Computed values

sapphire (aluminum(III) oxide), Mn on the Al site, charge -1, spin 5/2, about C3 symmetry, nucleus: Al with 6 O at 1.83 to 2.02 Å, 2.82 Å from the atom with the most spin, mean of 3 alike; PBEsol on HSE06 geometries (remark: the isotropic part lacks core polarization); ²⁷Al Fermi contact coupling A_iso: 0.61 MHz; ²⁷Al dipolar hyperfine coupling b (A_∥ = a_iso + 2b): 0.82 MHz
aluminium nitride, Ca on the Al site adjacent to a N-site vacancy, charge -1, spin 1/2, about C1 symmetry, nucleus: Al with 3 N at 1.88 to 1.92 Å, with the most spin; DFT-HSE06 (remark: the isotropic part lacks core polarization); ²⁷Al Fermi contact coupling A_iso: 378 MHz; ²⁷Al dipolar hyperfine coupling b (A_∥ = a_iso + 2b): 26.6 MHz